DFT results

[SCAN] RbNbSe3 (space group Cmc21) (remark: doubtful: the gap is so narrow that the bands may be crossed or inverted): computed smallest direct gap = 0.108 eV
[HISS] In3Al3P5Bi (space group Cm): computed smallest direct gap = 1.457 eV, hole mass (harmonic mean over directions) = 0.266 m_e
[MS0] GaAsO4 (space group I41/amd): computed smallest direct gap = 2.001 eV
[DFT-LDA] NaInSe2 (space group P-3m1), -1% biaxial strain in the (0001) plane: computed smallest direct gap = 1.211 eV